Simulation summary

Hf3Ti2W3C4 (P3m1), neutral antisite W on the Hf sublattice (site 2 of 3), periodic cell with 48 atoms
functional: GGA-PBEsol
near-Fermi-level density of states (DOS, window half-width ≈ 0.4 eV): 0.702 states/eV per atom

In7GaSe6S2 (P3m1), neutral antisite Ga on the In sublattice (site 7 of 7), 48-atom supercell, referenced to the pure elements
functional: PET-OMat-S+D3(BJ) (machine-learned potential)
E_f: -0.12 eV